DFT results

With DFT-r2SCAN, we obtain for an In atom (neighbours O at 2.09, 2.12, 2.20 and 2.27 Å; H at 1.82 Å; nearest metal Zn at 3.02 Å; 1.82 Å from the defect) at interstitial H (charge -1; as H on metal; nearest metals In at 1.8 Å, In at 2.0 Å, Ga at 2.7 Å, Zn at 2.7 Å and Zn at 3.0 Å) in InGaZnO₄ in the amorphous phase (remark: not checked against measurements; a learned potential made the glass; usually not the lowest form at this charge; includes a lasting rearrangement of the glass; without the cell's charged background, about 0.2 eV higher per unit of positive charge; with the core hole its sign may differ) an initial-state In 1s binding energy relative to the average for indium in the defect-free film of 0.40 eV and a defect-induced initial-state shift in the In 1s binding energy of the same atom of 0.43 eV.